Calculated properties

Compound, Case, Method, Remark, "dTS(Rh-C), breaking bond [Å]", "Absolute value of the transition-state imaginary frequency, frozen slab [cm⁻¹]", "Q_ads^TS (Bader, net) [e]", ZPE correction to the forward barrier [eV]
dissociation of adsorbed Rh(CH2CHCH2)(CO)2 into adsorbed Rh(CH2CHCH2)(CO) and CO on the Al/Rh-terminated RhAl(110) surface bearing 7.9 H atoms per nm², surface cell area 1.01 nm², rev-vdW-DF2, -, 2.86, 63, -0.69, -0.01
reaction Rh(CH2CHCHCH2)(Cp)* → Rh(Cp)* + CH2CHCHCH2* on Rh(111) precovered with 10.2 O per nm², surface cell area 1.57 nm², rev-vdW-DF2, DFT didn't follow the whole path, 3.07, 37, 1.21, 0.00